We ran rev-vdW-DF2 on the SrAs (100) surface in Immm, #71 (13.7 Å thin film) and found that its calculated energy gap is 0.00 eV.

We ran r²SCAN on the NiHf₃Ge₂ (100) surface in Pnma, #62 (5.3 Å thin film) and found that its DOS within ~0.2 eV of E_F is 0.738 states/eV per atom.

We ran LDA on Co substituting for Ni in Ti4Pt3NiGe4 in R3m (1 in 4) (remark: doubtful: it includes the strain energy of another functional's geometry) and found that its substitution energy is 0.24 eV.

When a neutral Cd vacancy (VCd) (site 6 of 8) in Cd₈SSe₇ in P3m1, #156 (48-atom supercell, elemental reference states) is calculated with PBEsol, the ΔE_f is 3.35 eV.

When PtPd₈CuFe in Cm, #8 is calculated with r²SCAN, the density ρ is 12.12 g/cm³, the nearest-neighbor distance averaged over all atoms is 2.657 Å, the cell parameter a is 13.87 Å, the lattice parameter b is 3.903 Å, the c lattice constant is 6.149 Å and the conventional unit cell angle β is 106.2 deg.

We ran r²SCAN on Al substituting for Zn (AlZn) in ZnFr₂Se₂ in Ibam, #72 (site fraction 1/6) and found that its cell parameter a is 7.789 Å, its lattice parameter b is 14.84 Å, its c lattice constant is 6.736 Å, its ⟨d⟩ from the doped site to its 4 NNs is 2.426 Å and its volume change per atom is 3.185 %.

We ran LDA on Co substituting for Hg (CoHg) in HgTe in P3₂21, #154 (x_Co = 8.33%) (remark: doubtful: the run may have ended in a false, metastable or unconverged electronic or spin state) and found that its total spin moment m_s of the cell is 0.000 μ_B and its largest atomic spin magnetic moment is 0.000 μ_B.

When Ag₃Y₃Cd₄Mg₂ in Imm2, #44 is calculated with r²SCAN, the density ρ is 6.978 g/cm³, the nearest-neighbor distance averaged over all atoms is 2.993 Å, the cell parameter a is 4.962 Å, the lattice parameter b is 14.91 Å, the c lattice constant is 7.003 Å and the mean nearest-neighbour (NN) distance of magnesium for a coordination number of 8 is 3.048 Å.

We ran r²SCAN+rVV10+SOC on the HgFr₂F₂Cl₂ (100) surface in I4/mmm, #139 (12.4 Å thin film) (remark: doubtful: it includes the strain energy of another functional's geometry) and found that its specific surface energy is 0.30 J m-2.

When Ag₅ScO₉ in P1, #1 (far configuration) is calculated with BEEF-vdW (remark: doubtful: it includes the strain energy of another functional's geometry), the pair interaction energy (negative = attractive) is -0.135 eV.

We ran SG4 on the CuTiSb (100) surface in I4/mmm, #139 (11.6 Å thin film) (remark: doubtful: it includes the strain energy of another functional's geometry) and found that its specific surface energy is 1.45 J m-2.

When a neutral Te-on-Sb antisite defect (TeSb) (next to 2 Se and 4 Te) in a sheet of Sb₂SeTe₂ (simulation box of 20 atoms) is calculated with LDA, the electron work function is 4.76 eV.